Computed values

Sb2Zn in P4_12_12, temperature: 600, carriers: electrons, doping: 19 by r2SCAN's bands with HSE06's correction to the gap (without spin-orbit coupling) => computed band gap of the bands used 1.35 eV